When Sr19In2Sn19O40 in C2 is calculated with HSE06+D3, the atomic volume is 19.7 Å3/atom.

We ran HSE06 on Be2CaP2 in P-3m1 and found that its calculated minimum direct band gap is 2.18 eV.

When Co3BaO6 in Cmcm is calculated with r²SCAN+rVV10, the formation energy per atom is -1.77 eV/atom.

We ran r2SCAN on Rh2Zr2Sc in I4/mmm and found that its weighted surface energy γ̄ (Wulff shape) is 1.73 J/m², its Wulff area ratio A_{hkl}/A_total for the dominant form is 39 %, its particle flatness (Wulff model) is 1, its Wulff shape elongation is 1, its ECS sphericity is 0.95 and its energy of formation of a 5 nm nanocrystal is -0.535 eV/atom.